SiCl<sub>2</sub>(CH<sub>3</sub>)<sub>2</sub>* → SiCl<sub>2</sub>CH<sub>3</sub>* + CH<sub>3</sub>* on Ni(111) was studied in rev-vdW-DF2 (remark: not checked against measurements), where its reaction energy (each species adsorbed separately) equals -0.66 eV.
Within LAK on r²SCAN geometries, a Zn atom (with a share of the trapped electrons; neighbours O at 1.89 and 1.93 Å; nearest metal Ga at 2.45 Å; 1.57 Å from the defect) at an O vacancy (charge 0; the missing O was bonded to 1 Ga and 2 Zn; nearest metals Zn at 1.6 Å, Zn at 1.6 Å, Ga at 1.6 Å, Zn at 3.2 Å and Zn at 3.4 Å) in amorphous Ga-Zn oxide (Ga:Zn = 1:5) (remark: such values missed their lab check; a learned potential made the glass) is found to have a quadrupole coupling C_Q of ⁶⁷Zn of 36.0 MHz and a field-gradient asymmetry η of 0.29.
Within r²SCAN with half a core hole, an O atom (neighbours Ga at 1.88 Å (which has 4 O), Ga at 1.90 Å (5 O), Ga at 1.91 Å (5 O)) in amorphous In-Ga-O with In:Ga = 1:5 (pristine structure from quench run 8, 1 eV line broadening, absolute energy scale set by the measured peak of ZnO) (remark: such values missed their lab check; a learned potential made the glass) is found to have an onset of the O K-edge absorption (where the cross-section reaches 0.25 Mb) of 533.17 eV, a centroid of the O K-edge absorption (over 528 to 548 eV) of 538.88 eV, a peak energy of the O K-edge absorption (1st of 3 peaks) of 536.0 eV, a peak energy of the O K-edge absorption (2nd of 3 peaks) of 539.1 eV and a peak energy of the O K-edge absorption (3rd of 3 peaks) of 541.0 eV.
Within HSE06 on r²SCAN geometries, AlP (space group F-43m) doped with Ge to 1.5×10²¹ cm⁻³ (6.25% substitution of P) (neutral dopants arranged periodically, fixed undoped r2SCAN cell, without spin-orbit interaction) (remark: not checked against measurements; its carriers are neither clearly free nor bound; the valence band edge is ill-defined) is found to have a shift on doping of the lowest level into which the valence band edge splits of -0.410 eV, a spectral weight of the lowest level into which the valence band edge splits of 33 %, a shift on doping of the second-lowest level into which the valence band edge splits of 0.480 eV and a spectral weight of the second-lowest level into which the valence band edge splits of 65 %.